r2SCAN ΔSCF on HSE06 geometries predicts that an O atom (bonded to 2 Si at 1.64 Å with an angle of 144°; 4.1 Å from the defect's centre; 0.1 Å into the Si from the interface) at a Si dangling bond (backed by three Si) (charge 0; spin moment 1 μB; 0.6 Å into the Si from the interface) in a stack of HfSiO4 film on the Si(001) substrate (remark: atoms' shifts narrowly missed their lab check; one small model of the interface; the mean of any spin-split line) has an EB(O 1s, with defect) − EB(O 1s, same atom without defect) of 0.01 eV.

RPBE//r2SCAN+rVV10 predicts that the reaction BH3(g) → BH2* + H* (dissociative adsorption) at the two atoms of one dimer (bare Si and bare Si) on clean Si(001)-2×1, calculated in a cell of four dimers (1.18 nm² surface cell) (remark: r2SCAN+rVV10 missed its lab check on barriers) has a forward reaction barrier from the adsorbed state of 0.07 eV, a saddle-point energy relative to the separated reactants of -1.57 eV and an Ea,rev of 0.04 eV.

r2SCAN predicts that an In atom (with a share of the trapped electrons; neighbours O at 2.15, 2.20 and 2.22 Å; nearest metal In at 2.85 Å; 2.95 Å from the defect) at interstitial H (charge -1; as a hydroxyl; nearest metals Ga at 2.7 Å, In at 2.8 Å, In at 2.8 Å, Zn at 2.9 Å and In at 2.9 Å) in amorphous InGaZnO4 (a-InGaZnO4) (remark: such values missed their lab check, which had only other elements; a learned potential made the glass; it may ionize in a larger cell; metals trap two of the electrons, and in HSE06 such forms are almost never as stable as charge +1) has an indium-115 quadrupolar coupling C_Q of -288 MHz and an asymmetry parameter η of the electric field gradient tensor of 0.58.

transition-state theory on r2SCAN+rVV10 (no better than guessing on published processes) predicts that the initial uptake of bis(cyclopentadienyl)dihydridomolybdenum after the inhibitor (dimethylamino)trimethylsilane (100 Pa; a full layer wherever it stays) on bare Mo(110) versus amorphous Si3N4 with 4.3 NH2 and 4.3 NH per nm² (precursor at 10 Pa) (remark: this method missed its lab check on sticking probabilities; first steps on ideal surfaces, not a film's selectivity; one patch of a glass that a learned potential made; the slab has a lower form; this approach missed its lab check on selectivity; uptake on Mo(110) is rough) has a log10 of the uptake selectivity for Mo(110) over Si3N4 (ratio of rates) at 150 °C of 16.2, a log10 of the uptake selectivity for Mo(110) over Si3N4 (ratio of rates) at 250 °C of 13.2 and a log10 of the uptake selectivity for Mo(110) over Si3N4 (ratio of rates) at 350 °C of 11.2.